Computed values

We ran transition-state theory on r2SCAN+rVV10 (no better than guessing on published processes) on the initial uptake of tricarbonyl(trimethylenemethane)ruthenium with no inhibitor on clean W(110) vs. amorphous SiO2 with 4.1 OH/nm² (at 10 Pa precursor) (remark: this method missed its lab check on sticking probabilities; first steps on ideal surfaces, not a film's selectivity; one patch of a glass that a learned potential made; the reference surface relaxed to a lower form; the slab has a lower form; this approach missed its lab check on selectivity; uptake on W(110) may be too high) and found that its log10 uptake rate on W(110) minus log10 uptake rate on SiO2 at 150 °C is 7.6.